Calculated properties

1. triclinic Ba<sub>4</sub>Hf<sub>3</sub>ZrS<sub>12</sub> in P-1: r2SCAN longest Ba–neighbour distance in the first coordination sphere 3.432 angstrom
2. W3ReS8 in P-6m2, at 1.5 GPa: r2SCAN density of states within about 0.4 eV of the Fermi energy 0.233 states/eV per atom
3. Tl-2201 (Tl<sub>2</sub>Ba<sub>2</sub>CuO<sub>6</sub>) in I4/mmm, -1.5% strain applied along the [001] axis: PBEsol density of states within about 0.4 eV of the Fermi energy 0.123 states/eV per atom, strain energy 1.133 meV/atom
4. orthorhombic PbZrO<sub>3</sub> in Amm2: PBE reciprocal of the direction-averaged inverse hole effective mass 0.625 m₀